Calculated properties

Calculations on NpIrSn (P-62m) with PBEsol+SOC yield a density of states within about 0.4 eV of the Fermi level of 1.807 states/eV per atom, a largest spin moment on one atom of 2.977 μB and a largest orbital moment on one atom, in size of 3.014 μB. Calculations on Ti2Cr2C3 (001) (C2/m) (9.6 Å film) with r²SCAN (remark: doubtful: the cells may be in different spin or electronic states, so their differences needn't come from the stated change) yield a surface energy of 1.9 J/m². Calculations on a neutral Ge monovacancy (V_Ge) in In2SnGeTe4 (P2/m) (32-atom cell, from the pure elements) with BLYP (remark: doubtful: it includes the strain energy of another functional's geometry) yield a formation energy of -0.2 eV. With rev-vdW-DF2, we obtain for double perovskite Ca2AlTaO6 (010) (10.8 Å film) a calculated smallest direct gap of 3.339 eV. With r²SCAN, we obtain for Mg2Zn3S2Te3 (R3m) a formation energy of -0.9 eV per atom. Calculations on a neutral Sb monovacancy (V_Sb) in CaZnSbH (P3m1) (36-atom cell, from the pure elements) with r²SCAN+D3(BJ)+SOC (remark: doubtful) yield a formation energy of 2.9 eV. With r²SCAN, we obtain for In2GaSb3 (P21) a lattice constant a of 4.524 Å, a lattice constant b of 7.454 Å and a lattice constant c of 11.96 Å. With LDA, we obtain for Sr2N2Cl (C2/c) a density of states within about 0.2 eV of the Fermi level of 0.456 states/eV per atom.